When Fe2C (space group I4/mcm) (at 4 GPa) is calculated with PBEsol, the dilatation ΔV/V is -1.444 %.